In<sub>3</sub>O<sub>6</sub>Sn (R-3), at 600 kelvin / r2SCAN (remark: metallic, and in good metals electrons carry most of the heat; by r2SCAN, their part is 44 W/(m K) at 300 K; the lattice part leaves out scattering by electrons, so may be too high) / κ<sub>L</sub> along a: 2.5 W/(m·K) / lattice thermal conductivity along the b axis: 2.5 W/(m·K) / c-axis lattice thermal conductivity: 2.0 W/(m·K)
MgAgAs-type ErNiSb, at 600 kelvin / r2SCAN / lattice thermal conductivity κ<sub>L</sub>: 4.9 W/(m·K) / κ<sub>lat</sub> without phonon-isotope scattering: 5.0 W/(m·K) / lattice thermal conductivity at a crystallite size of 100 nm: 3.8 W/(m·K) / lattice thermal diffusivity α<sub>L</sub>: 2.4 mm²/s / volumetric heat capacity at constant volume: 2.00 MJ/(m³ K) / C<sub>v</sub>-weighted anharmonic phonon linewidth as % of frequency: 2.2
As<sub>2</sub>CaO<sub>8</sub>V (C2/m) / r2SCAN+U (remark: has imaginary modes; without LO-TO splitting) / highest-frequency Γ mode without LO–TO splitting: 936 cm^-1
PtSSe (P3m1) / r2SCAN+rVV10 / r.m.s. amplitude of thermal vibration of Pt along the c-axis at T = 298 K: 0.086 Å / square root of the mean-square displacement (MSD) of Pt along an axis normal to c at 298 K: 0.058 Å / r.m.s. amplitude of thermal vibration of Se along the c-axis at T = 298 K: 0.086 Å / square root of the mean-square displacement (MSD) of Se along an axis normal to c at 298 K: 0.070 Å / r.m.s. amplitude of thermal vibration of S along the c-axis at T = 298 K: 0.088 Å / square root of the mean-square displacement (MSD) of S along an axis normal to c at 298 K: 0.074 Å
CuTh2(PO4)3 (C2/c) / r2SCAN / average on-site harmonic force constant for copper: 178 N/m / average on-site harmonic force constant for thorium: 299 N/m / average on-site harmonic force constant for phosphorus: 999 N/m / average on-site harmonic force constant for oxygen: 333 N/m
Bi<sub>2</sub>DyIO<sub>4</sub> (P4/mmm), at 600 kelvin / r2SCAN / median mean free path of heat carriers: 7.1 nm / κ-weighted median phonon speed: 1.9 km s⁻¹ / median lifetime of heat-carrying phonons: 4.3 ps
GaNbO<sub>6</sub>Sr<sub>2</sub> (I4/m), p-type carriers / HSE06 + spin-orbit coupling / thermoelectric power at 900 K and a carrier density of 1e+18 cm⁻³: 837 μV K⁻¹ / thermoelectric power at 900 K and a carrier density of 1e+19 cm⁻³: 638 μV K⁻¹ / thermoelectric power at 900 K and a carrier density of 1e+20 cm⁻³: 440 μV K⁻¹ / thermoelectric power at 900 K and a carrier density of 1e+21 cm⁻³: 244 μV K⁻¹
AgBaF<sub>6</sub> (R-3m) / r2SCAN / distance between the nearest silver and fluorine atoms: 1.98 Å / distance between the nearest barium and fluorine atoms: 2.81 Å